[DFT (LDA)] IrPtGe₂(100) slab (Pmn2₁), film 9.1 angstroms in thickness: theoretical VBM–CBM gap = 0.00 eV
[DFT-PBE] Ag (Fm-3m), (311) surface, 12.5 Å film: mean nearest-neighbour distance = 2.880 Å, film thickness measured between the outermost atomic centers = 11.06 Å, shortest interatomic distance d_min = 2.854 Å